Simulation summary

Calculations on ordered PbSe$_{0.6}$Te$_{0.4}$ (C2/m) ((0001) biaxial strain, ε = -1.6%) with r2SCAN meta-GGA yield an a of 7.621 Å, a lattice constant b of 4.397 Å, a lattice constant c of 18.71 Å, a ρ of 8.171 g cm⁻³, a ⟨d$_{NN}$⟩ of 3.129 Å and a shortest Te–X distance (X in the first shell) of 3.224 Å.
Calculations on ordered Cs$_{0.5}$K$_{0.5}$Au (P4/mmm) with DFT (PBE) yield a mean atomic volume of 37 Å^3/atom.